Formula & Space group & Theory & Result \\
\hline
Nb13W3 & Amm2 & r2SCAN meta-GGA & ε″ (interband, 0.5 eV) 54; ε″ (interband, 0.75 eV) 18; ε″ (interband, 1 eV) 12; ε″ (interband, 1.25 eV) 13; ε″ (interband, 1.5 eV) 17; ε″ (interband, 2 eV) 22 \\
SrLaPd2P2 & P63/mmc & r2SCAN meta-GGA & ε″ (interband, 0.5 eV) 9.4; ε″ (interband, 0.75 eV) 19; ε″ (interband, 1 eV) 8.0; ε″ (interband, 1.25 eV) 7.0; ε″ (interband, 1.5 eV) 6.5; ε″ (interband, 2 eV) 15 \\
LaAgSn & P63/mmc & r2SCAN meta-GGA & ε″ (interband, 3 eV) 9.3; ε″ (interband, 5 eV) 7.2 \\
SrIrPdGa2 & P4/nmm & r2SCAN meta-GGA & ε″ (interband, 0.5 eV) 85; ε″ (interband, 0.75 eV) 42; ε″ (interband, 1 eV) 33; ε″ (interband, 1.25 eV) 24; ε″ (interband, 1.5 eV) 22; ε″ (interband, 2 eV) 15 \\